Cu2CdSnSe2S2 (space group C2), interstitial Ni
functional: the study of a defect (r2SCAN, against HSE06's band edges)
mid-gap defect formation energy in the most favourable chemical-potential limit: 1.47 eV
interstitial formation energy at mid-gap (elemental reference): 1.28 eV

CaO₃ (space group Aea2), substitutional Cu on the Ca site
functional: the study of a defect (r2SCAN, against HSE06's band edges)
mid-gap defect formation energy in the most favourable chemical-potential limit: 1.00 eV
mid-gap defect formation energy minimised over sites and allowed chemical potentials: 1.00 eV

As2Te2Se (space group R-3m), interstitial C
functional: the study of a defect (r2SCAN+rVV10, against HSE06's band edges)
mid-gap defect formation energy in the most favourable chemical-potential limit: 3.39 eV
interstitial formation energy at mid-gap (elemental reference): 3.39 eV

Se₅Th₂ (space group Pbcn), substitutional Sb on the Th site
functional: the study of a defect (r2SCAN, against HSE06's band edges)
mid-gap defect formation energy in the most favourable chemical-potential limit: 0.55 eV

Hg2CdTe3 (space group Cc), interstitial C
functional: the study of a defect (r2SCAN+rVV10, against HSE06's band edges)
mid-gap defect formation energy in the most favourable chemical-potential limit: 4.74 eV
interstitial formation energy at mid-gap (elemental reference): 4.74 eV

ordered GeSe₀.₅S₀.₅ (space group Pmc2₁), substitutional N on the S site
functional: the study of a defect (r2SCAN+rVV10, against HSE06's band edges, with one trapped carrier's self-interaction removed)
mid-gap defect formation energy in the most favourable chemical-potential limit: 1.84 eV

Cu₆S₈Se₄Sn₃Zn₃ (space group Cm), substitutional Ti on the Cu site
functional: the study of a defect (r2SCAN, against HSE06's band edges)
mid-gap defect formation energy in the most favourable chemical-potential limit: 2.20 eV

zinc-blende BP (space group F-43m), substitutional Os on the B site
functional: the study of a defect (r2SCAN, against HSE06's band edges)
mid-gap defect formation energy in the most favourable chemical-potential limit: 3.69 eV